Calculated properties

Task: estimate the hybrid DFT (HSE06) result for a defect pair of a nitrogen-on-oxygen antisite and an oxygen monovacancy in N$_2$OSi$_2$ in Cmc2$_1$, orthorhombic (charge 0, spin 1/2, about Cs symmetry, nucleus: N with 2 Si at 1.69 Å, part of the defect and with the most spin).
Answer: ¹⁴N A-tensor eigenvalue of smallest magnitude -9.64 MHz, ¹⁴N HFC principal value A$_{ii}$ (second largest in magnitude) -11.2 MHz, ¹⁴N HFC tensor principal value of greatest magnitude 103 MHz and core-polarization correction to the ¹⁴N Fermi-contact hyperfine coupling -37.5 MHz

Task: estimate the hybrid DFT (HSE06) result for a hafnium dopant on a silicon site in beta-N$_4$Si$_3$ (charge -1, spin 1/2, about Cs symmetry, nucleus: N with 2 Si at 1.65 to 1.68 Å and 1 Hf at 2.00 Å, 2.0 Å from the atom with the most spin, mean of 2 alike).
Answer: ¹⁴N A-tensor eigenvalue of smallest magnitude 4.54 MHz, ¹⁴N HFC principal value A$_{ii}$ (second largest in magnitude) 5.00 MHz, ¹⁴N HFC tensor principal value of greatest magnitude 8.45 MHz and core-polarization correction to the ¹⁴N Fermi-contact hyperfine coupling -0.30 MHz

Q: What does hybrid DFT (HSE06) give for B on Ga's site next to a vacancy of Ga in wurtzite GaN in P63mc (charge -1, spin 1, about C1 symmetry, nucleus: N with 3 Ga at 1.92 to 1.93 Å, 3.63 Å from the atom with the most spin)?
A: The ¹⁴N A-tensor eigenvalue of smallest magnitude is -0.43 MHz, the ¹⁴N HFC principal value A$_{ii}$ (second largest in magnitude) is -0.59 MHz, the ¹⁴N HFC tensor principal value of greatest magnitude is 56.9 MHz and the core-polarization correction to the ¹⁴N Fermi-contact hyperfine coupling is -19.5 MHz.

Task: estimate the hybrid DFT (HSE06) result for Au on Si's site next to N on Si's site in diamond cubic Si in Fd-3m (charge -1, spin 1/2, about Cs symmetry, nucleus: N with 3 Si at 1.84 Å, part of the defect, 3.07 Å from the atom with the most spin).
Answer: ¹⁴N A-tensor eigenvalue of smallest magnitude 0.04 MHz, ¹⁴N HFC principal value A$_{ii}$ (second largest in magnitude) -0.07 MHz, ¹⁴N HFC tensor principal value of greatest magnitude 0.81 MHz and core-polarization correction to the ¹⁴N Fermi-contact hyperfine coupling -0.20 MHz

Q: What does hybrid DFT (HSE06) give for a defect pair of a fluorine dopant on a carbon site and a nitrogen dopant on a carbon site in 4H-CSi in P6$_3$mc, hexagonal (4H polytype, charge -1, spin 1/2, on the hexagonal site of C and the quasi-cubic site of C, about C1 symmetry, nucleus: N with 3 Si at 1.73 to 1.80 Å, part of the defect, 3.96 Å from the atom with the most spin)?
A: The ¹⁴N A-tensor eigenvalue of smallest magnitude is -0.08 MHz, the ¹⁴N HFC principal value A$_{ii}$ (second largest in magnitude) is -0.09 MHz, the ¹⁴N HFC tensor principal value of greatest magnitude is 0.20 MHz and the core-polarization correction to the ¹⁴N Fermi-contact hyperfine coupling is -0.03 MHz.

Task: estimate the hybrid DFT (HSE06) result for N on O's site next to N on O's site in monoclinic HfO2 in P21/c (charge +1, spin 1/2, on the O site with 3 Hf at a mean 2.08 Å and the O site with 3 Hf at a mean 2.08 Å, about C1 symmetry, nucleus: N with 1 N at 1.36 Å and 2 Hf at 2.10 to 2.19 Å, part of the defect and with the most spin).
Answer: ¹⁴N A-tensor eigenvalue of smallest magnitude -4.18 MHz, ¹⁴N HFC principal value A$_{ii}$ (second largest in magnitude) -5.83 MHz, ¹⁴N HFC tensor principal value of greatest magnitude 86.5 MHz and core-polarization correction to the ¹⁴N Fermi-contact hyperfine coupling -30.5 MHz

Q: What does hybrid DFT (HSE06) give for a nitrogen monovacancy in AlN (charge +2, spin 1/2, about C3v symmetry, nucleus: N with 4 Al at 1.84 to 1.91 Å, 1.84 Å from the atom with the most spin, mean of 3 alike)?
A: The ¹⁴N A-tensor eigenvalue of smallest magnitude is 3.54 MHz, the ¹⁴N HFC principal value A$_{ii}$ (second largest in magnitude) is 3.61 MHz, the ¹⁴N HFC tensor principal value of greatest magnitude is 8.61 MHz and the core-polarization correction to the ¹⁴N Fermi-contact hyperfine coupling is -1.50 MHz.